Task: estimate the r2SCAN result for the Y-Ni-Zn compound Y3NiZn2 in Pnma, #62.
Answer: mean atomic volume 22.2 A^3/atom